{"compound": "GaN", "system": "Cd_Ga-Mn_Ga pair, charge +1, spin 1, about Cs symmetry, nucleus: N with 1 Mn at 1.74 Å, 2 Ga at 2.01 Å and 1 Cd at 2.28 Å, 1.74 Å from the atom with the most spin", "method": "r2SCAN on HSE06 geometries", "¹⁴N quadrupole coupling constant e²qQ/h [MHz]": 0.90, "∫(ρ↑ − ρ↓) dV over the atom's Voronoi cell [electrons]": 0.001}
{"compound": "AlN", "system": "Be_Al-v_N pair, charge -1, spin 1/2, about Cs symmetry, nucleus: N with 4 Al at 1.88 to 1.91 Å, 1.91 Å from the atom with the most spin, mean of 2 alike", "method": "r2SCAN on HSE06 geometries", "¹⁴N quadrupole coupling constant e²qQ/h [MHz]": 0.14, "∫(ρ↑ − ρ↓) dV over the atom's Voronoi cell [electrons]": 0.028}
{"compound": "BN", "space_group": "F-43m", "system": "Mg on B's site next to Si on B's site, charge +1, spin 1/2, about Cs symmetry, nucleus: N with 3 B at 1.53 to 1.54 Å and 1 Mg at 1.84 Å, with the most spin", "method": "r2SCAN on HSE06 geometries", "¹⁴N quadrupole coupling constant e²qQ/h [MHz]": -0.23, "∫(ρ↑ − ρ↓) dV over the atom's Voronoi cell [electrons]": 0.347}
{"compound": "beta-N4Si3", "system": "Mg_Si-Si_N pair, charge 0, spin 1/2, on the N site with 3 Si at a mean 1.73 Å, about Cs symmetry, nucleus: N with 3 Si at 1.72 to 1.77 Å, 4.57 Å from the atom with the most spin", "method": "r2SCAN on HSE06 geometries", "¹⁴N quadrupole coupling constant e²qQ/h [MHz]": -1.90, "∫(ρ↑ − ρ↓) dV over the atom's Voronoi cell [electrons]": 0.091}